Simulation summary

* CsClF2 (P63/mmc): HSE06 formation energy -1.7 eV/atom
* GeH2·NH3·H2O (P21): r2SCAN+rVV10 formation energy -0.4 eV/atom
* ZrP (Fm-3m): r2SCAN+rVV10 formation energy -1.5 eV/atom
* yttrium copper carbide YCuC (P63/mmc): r²SCAN formation energy -0.1 eV/atom
* bismuth thorium nitride BiThN (P4/nmm): r²SCAN formation energy -1.4 eV/atom
* gadolinium copper cobalt oxide Gd2CuCoO6 (R-3): r2SCAN+U formation energy -2.4 eV/atom
* bismuth sulfide Bi3S4 (P21/m): r²SCAN formation energy -0.3 eV/atom
* potassium lithium gallium fluoride K2LiGaF6 (P4/mmm): r²SCAN formation energy -3.1 eV/atom